{"formula": "MgNpO4", "sg": "Cmmm", "xc": "DFT (r2SCAN)", "magnetization M [μB/atom]": 0.00}
{"formula": "UNi2Al3", "sg": "P6/mmm", "xc": "DFT (r2SCAN)", "magnetization M [μB/atom]": 0.00}
{"formula": "Ba2AsN2", "sg": "C2/m", "xc": "r2SCAN+rVV10", "magnetization M [μB/atom]": 0.00}
{"formula": "K2CrPu3O12", "sg": "C2/m", "xc": "DFT (r2SCAN)", "magnetization M [μB/atom]": 0.44}
{"formula": "Ni12Al3Sn", "sg": "P4/mmm", "xc": "DFT (r2SCAN)", "magnetization M [μB/atom]": 0.19}
{"formula": "BaEuAg2S2F2", "sg": "P4mm", "xc": "DFT (r2SCAN)", "magnetization M [μB/atom]": 0.87}
{"formula": "CuSO4", "sg": "P-42c", "xc": "DFT (r2SCAN)", "magnetization M [μB/atom]": 0.00}
{"formula": "Ti12IrIn3", "sg": "P4/mmm", "xc": "DFT (r2SCAN)", "magnetization M [μB/atom]": 0.90}
{"formula": "SrMn4F12", "sg": "Im-3m", "xc": "r2SCAN+U", "magnetization M [μB/atom]": 1.06}
{"formula": "Rb4LiNp3O12", "sg": "Im-3m", "xc": "DFT (r2SCAN)", "magnetization M [μB/atom]": 0.00}
{"formula": "Ag2V3SeS6", "sg": "Amm2", "xc": "DFT (r2SCAN)", "magnetization M [μB/atom]": 0.00}
{"formula": "CoZr6Br15", "sg": "Im-3m", "xc": "r2SCAN+rVV10", "magnetization M [μB/atom]": 0.00}
{"formula": "NbV2Mo", "sg": "P4/mmm", "xc": "DFT (r2SCAN)", "magnetization M [μB/atom]": 0.00}
{"formula": "Ba10Y5Cu15O32", "sg": "P-1", "xc": "r2SCAN+U", "magnetization M [μB/atom]": 0.00}
{"formula": "MnRh6Ga", "sg": "P4/mmm", "xc": "DFT (r2SCAN)", "magnetization M [μB/atom]": 0.00}
{"formula": "ScNi3Si2", "sg": "C2/m", "xc": "DFT (r2SCAN)", "magnetization M [μB/atom]": 0.04}
{"formula": "Mn5VO12", "sg": "C2/m", "xc": "r2SCAN+U+rVV10", "magnetization M [μB/atom]": 0.89}
{"formula": "Mn6Co5Pt", "sg": "Immm", "xc": "DFT (r2SCAN)", "magnetization M [μB/atom]": 2.10}
{"formula": "Ca2YIrO6", "sg": "P21/c", "xc": "DFT (r2SCAN)", "magnetization M [μB/atom]": 0.20}
{"formula": "MgFeAlCr3O8", "sg": "P1", "xc": "r2SCAN+U", "magnetization M [μB/atom]": 0.00}
{"formula": "LiAc3Co2O9", "sg": "P-3m1", "xc": "r2SCAN+U", "magnetization M [μB/atom]": 0.00}
{"formula": "YCrOSe2", "sg": "C2/m", "xc": "DFT (r2SCAN)", "magnetization M [μB/atom]": 0.00}
{"formula": "MgNiSi2O6", "sg": "C2/c", "xc": "r2SCAN+U", "magnetization M [μB/atom]": 0.00}
{"formula": "Cs2RhCl4F2", "sg": "C2/m", "xc": "r2SCAN+rVV10", "magnetization M [μB/atom]": 0.11}
{"formula": "VRuAs", "sg": "Pnma", "xc": "DFT (r2SCAN)", "magnetization M [μB/atom]": 0.00}
{"formula": "La2Al", "sg": "P-62m", "xc": "DFT (r2SCAN)", "magnetization M [μB/atom]": 0.32}
{"formula": "TlMnNpCl6", "sg": "P-31c", "xc": "r2SCAN+U", "magnetization M [μB/atom]": 0.00}
{"formula": "Ba2MnN3", "sg": "Cmce", "xc": "DFT (r2SCAN)", "magnetization M [μB/atom]": 0.00}
{"formula": "CaMnO3", "sg": "Imma", "xc": "r2SCAN+U", "magnetization M [μB/atom]": 0.00}
{"formula": "V2NiRu", "sg": "P4/mmm", "xc": "DFT (r2SCAN)", "magnetization M [μB/atom]": 0.00}
{"formula": "CeCoFe2O6", "sg": "Pnn2", "xc": "r2SCAN+U", "magnetization M [μB/atom]": 0.30}
{"formula": "TlRhUSe3", "sg": "Cmcm", "xc": "r2SCAN+rVV10", "magnetization M [μB/atom]": 0.00}